Simulation summary

formula	space group	theory	enthalpy of formation [eV/atom]
Co2Sc3Mg	P4/mmm	PET-OMat-S (machine-learned potential)	-0.28
Sr2Cu	Fm-3m	MACE-MPA-0 (machine-learned potential)	0.06
Ga4Ca2Se5S3	P1	DFT-PBEsol	-1.05
In4AlGaN4Sb2	P1	DFT-PBEsol	-0.07